First-principles data

Calculations on manganese monotelluride (MnTe) (I4/m) with DFT (r2SCAN) yield a magnetization M of 2.25 μB per atom. Calculations on intermetallic RhCo2Ni (Pmm2) (under biaxial strain of -0.75% in the (001) plane) with DFT (r2SCAN) yield a magnetization M of 1.33 μB per atom. With DFT (LDA), we obtain for intermetallic Pt7Co (Fm-3m) (remark: doubtful) a magnetization M of 0.45 μB per atom. With DFT-PBEsol, we obtain for intermetallic Rh6NiPt (Cmmm) a magnetization M of 0.10 μB per atom. Calculations on K2NiF4-type Sr2VO4 (under biaxial strain of +0.75% in the (001) plane) with DFT-PBEsol yield a magnetization M of 0.12 μB per atom. With MVS, we obtain for the thulium lead germanide Tm3PbGe (Pm-3m) a magnetization M of 1.03 μB per atom. Calculations on intermetallic SrPdFeAl5 (Imm2) with DFT-PBEsol yield a magnetization M of 0.08 μB per atom. With hybrid DFT (HSE06), we obtain for intermetallic FeRhPd2 (P4/mmm) (cell parameters taken from FeRhNi2) a magnetization M of 1.23 μB per atom. With DFT-PBEsol, we obtain for intermetallic VZnCd2Pb3 (C2/m) (remark: not the ground state) a magnetization M of 0.35 μB per atom. With DFT (r2SCAN), we obtain for intermetallic Pt2Ni3 (Immm) (remark: doubtful) a magnetization M of 0.64 μB per atom. With hybrid DFT (HSE06), we obtain for intermetallic Ni10HgAu (C2/m) (+6.75% [010]/[100] shear strain) (remark: doubtful: the cell isn't fully relaxed) a magnetization M of 0.73 μB per atom. Calculations on intermetallic FePt4Zn (P4/mmm) with PBEsol+SOC yield a magnetization M of 0.58 μB per atom. Calculations on Ca2CrO4 (I4/mmm) (+3% shear strain between [110] and [001]) with DFT (LDA) yield a magnetization M of 0.26 μB per atom. Calculations on the yttrium indium ruthenium oxide YInRu2O7 (Imma) with v2-sregTM (remark: not the ground state) yield a magnetization M of 0.36 μB per atom. With BLYP, we obtain for intermetallic ZrIrCo4 (F-43m) a magnetization M of 1.00 μB per atom. Calculations on LaIrSbO6 (P312) with MS1 yield a magnetization M of 0.11 μB per atom. With HSE06+D3(BJ), we obtain for V2Nb2S5Se3 (Pm) (spins alternating (001) planes) a magnetization M of 0.01 μB per atom. With rev-vdW-DF2, we obtain for the zirconium vanadium platinum selenide Zr2V2PtSe10 (P3m1) a magnetization M of 0.15 μB per atom. With hybrid DFT (HSE06), we obtain for the lead molybdenum fluoride PbMoF6 (R-3m) a magnetization M of 0.25 μB per atom. Calculations on the sodium iron hydride NaFeH3 (P63/mmc) (↑↑↓↓) with MGGAC yield a magnetization M of 0.00 μB per atom. Calculations on Ni (Fm-3m) (+1.5% uniaxial strain along [111], other dimensions held) with TPSS yield a magnetization M of 0.66 μB per atom. When unstrained Ni (fcc, Fm-3m) is measured, the saturation moment per atom is 0.6 μB. Calculations on intermetallic MnZn (P4/mmm) (120° spin spiral) with DFT (LDA) yield a magnetization M of 0.00 μB per atom. Calculations on the titanium nickel silicide TiNi3Si2 (P-6m2) (cell parameters taken from VNi3Si2) with DFT (r2SCAN) yield a magnetization M of 0.11 μB per atom. With optPBE-vdW, we obtain for Ta2Cr3Fe (R-3m) a magnetization M of 0.18 μB per atom.